Within PBEsol, SrCaLi$_{2}$HfSe$_{5}$ in #8 is found to have an energy of formation of -1.57 eV/atom.

Within PET-MAD-S 1.6 (machine-learned potential), TaW$_{2}$MoP$_{4}$ in #38 (remark: without LO-TO splitting) is found to have a top optical phonon of 444 cm-1.